DFT results

Calculations on Zr2MoPd (P4/mmm) (in the Ti2MoPd lattice) with vdW-DF3-opt1 yield a DOS within ~0.2 eV of E_F of 0.501 states/eV per atom and a Fermi-surface average of v_F of 3.506 10⁵ m/s.
With r²SCAN, we obtain for Mg2GeSiP4 (I-4) (remark: doubtful) a m_e* of 0.38 m_e.